Within PBEsol, orthorhombic Au4Rb4Se2TeS in Imm2 (external pressure of 6 GPa) is found to have a mean electronic relative permittivity of 6.583 and a long-wavelength refractive index (mean over directions) of 2.566.

Within PBEsol, ilmenite CdSnO3 in R-3 (+2.4% biaxial strain in the (10-10) plane, other dimensions held) (remark: doubtful) is found to have a mean electronic relative permittivity of 5.235 and a long-wavelength refractive index (mean over directions) of 2.288.

monoclinic Hg2CdMgS4 in Pm was studied in r2SCAN+D3(BJ)-ATM (remark: doubtful), where its mean electronic relative permittivity equals 6.107 and its long-wavelength refractive index (mean over directions) equals 2.471.

Within r2SCAN, monoclinic Al4SiGe3P4 in Cm (+2% biaxial strain parallel to (001), zero out-of-plane strain) (remark: doubtful) is found to have a mean electronic relative permittivity of 9.775 and a long-wavelength refractive index (mean over directions) of 3.127.

CsNaHgS2 in I-4m2 was studied in PBEsol (remark: doubtful), where its mean electronic relative permittivity equals 5.938 and its long-wavelength refractive index (mean over directions) equals 2.437.

Within r2SCAN, Lu4N2S2Se in C2/m is found to have a mean electronic relative permittivity of 6.242 and a long-wavelength refractive index (mean over directions) of 2.498.

orthorhombic Li2H4O2BrI in Pmm2 was studied in r2SCAN, where its mean electronic relative permittivity equals 2.982 and its long-wavelength refractive index (mean over directions) equals 1.727.

rhombohedral InBiS3 in R-3 was studied in r2SCAN+D3(BJ), where its mean electronic relative permittivity equals 9.773 and its long-wavelength refractive index (mean over directions) equals 3.126.

Within PBEsol, orthorhombic NaKRbCsS2 in Pmm2 is found to have a mean electronic relative permittivity of 3.761 and a long-wavelength refractive index (mean over directions) of 1.939.

Within PBEsol, tetragonal TiCaN2 in P4/nmm (remark: doubtful: two programs disagree under PBEsol) is found to have a mean electronic relative permittivity of 10.46 and a long-wavelength refractive index (mean over directions) of 3.235.

Within r2SCAN+D3(BJ)-ATM, triclinic Ga2Al2CaO7 in P-1 is found to have a mean electronic relative permittivity of 2.893 and a long-wavelength refractive index (mean over directions) of 1.701.

Within r2SCAN, tetragonal ZnLiCsO2 in I-4m2 is found to have a mean electronic relative permittivity of 3.584, a long-wavelength refractive index (mean over directions) of 1.893 and a birefringence (extraordinary less ordinary index) of -0.040.

Na2LiP in P63/mmc was studied in PBEsol (remark: doubtful), where its mean electronic relative permittivity equals 7.246, its mean lattice thermal conductivity at 300 K equals 2.472 W/(m K), its lattice thermal conductivity across the c axis at 300 K equals 2.375 W/(m K), its lattice thermal conductivity along the c axis at 300 K equals 2.667 W/(m K), its mean lattice thermal conductivity at 300 K with a single isotope of each element equals 2.480 W/(m K) and its long-wavelength refractive index (mean over directions) equals 2.692.

monoclinic Mg2Sr3BaAs4 in Cm (uniaxially strained by -0.75% along [001]) was studied in PBEsol (remark: doubtful), where its mean electronic relative permittivity equals 9.126 and its long-wavelength refractive index (mean over directions) equals 3.021.

Within PBEsol, monoclinic LiHSe in Cc is found to have a mean electronic relative permittivity of 3.735 and a long-wavelength refractive index (mean over directions) of 1.933.

Within r2SCAN, tetragonal GaAlCu2Te4 in I-4 (remark: doubtful) is found to have a mean electronic relative permittivity of 10.04 and a long-wavelength refractive index (mean over directions) of 3.169.